First-principles data

r2SCAN run on WCrO4 [Cmmm], (010) slab, 6.7 Å slab (remark: not the ground state) finished: theoretical E_gap = 0.0 eV
r2SCAN+D3(BJ)-ATM run on SrScAs [P4/nmm], (100) slab, 10.6 Å slab finished: theoretical E_gap = 0.0 eV
LAK run on Ba2SrFe2PbO9 [P-3m1] finished: theoretical E_gap = 0.0 eV
HSE06 run on VMoSi, thin film exposing the (10-10) face, ~12 Å thick, indexed on the ordered crystal's axes, outermost V replaced by Hf finished: theoretical E_gap = 0.0 eV